Computed values

| crystal | space group | functional | mean atomic volume [Å^3/atom] |
|---|---|---|---|
| BeCo2O4 | Fd-3m | r2SCAN | 8.1 |
| hexagonal Nb2TiS6 | P63/mcm, hexagonal | r²SCAN+rVV10 | 19.4 |